We ran HISS on a tungsten atom occupying a hafnium lattice site (W_Hf) in monoclinic HfO2 (space group P2_1/c) (net magnetization 2 μB (q = -2), 1 μB (q = -3), metastable geometry for q = -3) (remark: one charge is never the lowest (negative U); the same atoms are lower as another defect; such values missed their lab check) and found that its relaxation energy in charge state -2, from the equilibrium geometry of charge state -3 is 1.17 eV, its electron–phonon coupling strength (Huang–Rhys factor) in charge state -2, from the geometry of charge state -3 is 44, its effective mode energy in charge state -2, one-dimensional -2/-3 configuration coordinate is 22 meV and its effective mode energy in charge state -3, one-dimensional -2/-3 configuration coordinate is 22 meV.